Q: What does DFT-r2SCAN give for ZnHgSSe [R3m] (biaxial ε_∥ = +3%, (0001) plane)?
A: The average volume per atom is 25 Å³/atom.